Calculated properties

Task: estimate the mBJ result for GeO₄Sn in Pmn2₁ (+2% uniaxial strain along [100], other dimensions held).
Answer: computed smallest valence-to-conduction band gap at the same k-point 2.450 eV